Calculated properties

According to r2SCAN, Heusler Au2HfIn has a phonon-limited resistivity at 300 K of 19 μΩ cm.